First-principles data

Crystal  System  Functional  Remark  ⟨σ_ion v⟩ for Maxwellian electrons at kT_e = 2 eV [m³/s]  ⟨σ_ion v⟩ for Maxwellian electrons at kT_e = 3 eV [m³/s]  ⟨σ_ion v⟩ for Maxwellian electrons at kT_e = 5 eV [m³/s]  ⟨σ_ion v⟩ for Maxwellian electrons at kT_e = 10 eV [m³/s]
gaseous MnMe  name: methylmanganese  binary-encounter-Bethe (BEB) theory on Hartree-Fock orbitals with an ωB97M-V threshold  not checked against measurements; Hartree-Fock's electronic state may differ from DFT's; a ground state's spin is unsure  9.4e-16  4.3e-15  1.8e-14  6.8e-14
gaseous Ge(dmamp)2  name: bis(1-dimethylamino-2-methyl-2-propoxo)germanium  binary-encounter-Bethe (BEB) theory on Hartree-Fock orbitals with an ωB97M-V threshold  not checked against measurements  1.3e-15  8.2e-15  5.1e-14  2.7e-13
gaseous GeCl3(NCO)  name: trichloro(isocyanato)germane  binary-encounter-Bethe (BEB) theory on Hartree-Fock orbitals with an ωB97M-V threshold  not checked against measurements  1.3e-16  1.6e-15  1.4e-14  8.7e-14
gaseous TiCl2(NMe2)2  name: dichlorobis(dimethylamido)titanium  binary-encounter-Bethe (BEB) theory on Hartree-Fock orbitals with an ωB97M-V threshold  not checked against measurements; Hartree-Fock's electronic state may differ from DFT's  5.2e-16  4.2e-15  2.9e-14  1.6e-13
gaseous Hf(MeCp)(NMe2)3  name: tris(dimethylamido)(methylcyclopentadienyl)hafnium  binary-encounter-Bethe (BEB) theory on Hartree-Fock orbitals with an ωB97M-V threshold  not checked against measurements; Hartree-Fock's electronic state may differ from DFT's  1.7e-15  1e-14  5.8e-14  2.8e-13
gaseous TaF5(PH3)  name: pentafluoro(phosphine)tantalum  binary-encounter-Bethe (BEB) theory on Hartree-Fock orbitals with an ωB97M-V threshold  not checked against measurements; Hartree-Fock's electronic state may differ from DFT's  4.6e-17  6.1e-16  6.4e-15  5e-14
gaseous SiH2(NMe2)2  name: bis(dimethylamino)silane  binary-encounter-Bethe (BEB) theory on Hartree-Fock orbitals with an ωB97M-V threshold  not checked against measurements  5.4e-16  3.9e-15  2.4e-14  1.3e-13
gaseous AsO(OH)2  name: dihydroxooxoarsenic  binary-encounter-Bethe (BEB) theory on Hartree-Fock orbitals with an ωB97M-V threshold  not checked against measurements; its ionization threshold is unsure  8e-17  7.9e-16  6.3e-15  4e-14
gaseous HfCpH3  name: (cyclopentadienyl)trihydridohafnium  binary-encounter-Bethe (BEB) theory on Hartree-Fock orbitals with an ωB97M-V threshold  not checked against measurements; Hartree-Fock's electronic state may differ from DFT's  5.2e-16  4.1e-15  2.5e-14  1.2e-13
gaseous SiF2(NH2)  name: amidodifluorosilicon  binary-encounter-Bethe (BEB) theory on Hartree-Fock orbitals with an ωB97M-V threshold  not checked against measurements  1.5e-16  1.1e-15  6.5e-15  3.7e-14
gaseous GaMe(OtBu)  name: (tert-butoxo)(methyl)gallium  binary-encounter-Bethe (BEB) theory on Hartree-Fock orbitals with an ωB97M-V threshold  not checked against measurements  5.5e-16  3.6e-15  2.2e-14  1.2e-13
gaseous Hf(OMe)4(NCMe)  name: (acetonitrile)tetramethoxohafnium  binary-encounter-Bethe (BEB) theory on Hartree-Fock orbitals with an ωB97M-V threshold  not checked against measurements; Hartree-Fock's electronic state may differ from DFT's  5.8e-16  4.7e-15  3.1e-14  1.7e-13